compound; symmetry; system; method; result
chalcopyrite ZnSnN2; I-42d; +1% biaxial strain in the (001) plane, other dimensions held; HSE06; calculated band gap E_g 1.2 eV
RePtTi2; P4/mmm; -; r²SCAN; "basal-plane resistivity scaling figure of merit (ρ_0λ) 13.33 10⁻¹⁶ Ω m²; ρλ along the c-axis 9.216 10⁻¹⁶ Ω m²"